MoSc2MgO6 (R3, no. 146), neutral Sc on the Mo site, calculated in a cell of 40 atoms by HISS -> calculated largest spacing between adjacent energy levels near the Fermi level 1.981 eV, calculated energy of the lowest unoccupied state relative to the highest occupied state 0.000 eV, net spin magnetization integrated over the cell 5 μB, largest on-site spin moment 1.037 μB
ilmenite-type TiNiO3, substitutional Ir impurity at the Ti site, 1 of 8 replaced by PBEsol+U (remark: not the ground state) -> net spin magnetization integrated over the cell 15 μB, largest on-site spin moment 1.737 μB